sX-LDA run on BaSiGe (P2_13) (remark: doubtful: it includes the strain energy of another functional's geometry) finished: mixing enthalpy with respect to P4332 BaSi2 and P4332 BaGe2 = 12.08 meV atom⁻¹